Simulation summary

## an isolated pair of neutral Os and Hg atoms, lowest electronic state found, spin-unrestricted
scalar-relativistic r2SCAN results
spin-squared expectation value ⟨S²⟩ at 0.45 Å: 2.01
spin-squared expectation value ⟨S²⟩ at 0.5 Å: 0.00
spin-squared expectation value ⟨S²⟩ at 0.6 Å: 0.61
spin-squared expectation value ⟨S²⟩ at 0.7 Å: 0.27
spin-squared expectation value ⟨S²⟩ at 0.8 Å: 2.01
spin-squared expectation value ⟨S²⟩ at 0.9 Å: 2.01